Calculations on CaNi2Si2 in I4/mmm with r2SCAN yield a highest phonon energy of 44 meV.
With r2SCAN + spin-orbit coupling, we obtain for holes in Zr2NiRuSb2 in I-42d (remark: The undoped crystal's own electrons and holes change the coefficient by 10 μV/K or more up to 10¹⁸ per cm³ at 600 K and up to 10¹⁹ at 900 K, and the second set's often at heavier doping and lower temperature too. Those values, of which some even have their sign reversed, hang on the gap, and on giving electrons and holes the same relaxation time. HSE06 gives these bands a gap of 0.83 eV) a Seebeck coefficient at 300 K (doping 1e+18 per cm³) of 458 μV/K, a Seebeck coefficient at 300 K (doping 1e+19 per cm³) of 269 μV/K, a Seebeck coefficient at 300 K (doping 1e+20 per cm³) of 137 μV/K and a Seebeck coefficient at 300 K (doping 1e+21 per cm³) of 107 μV/K.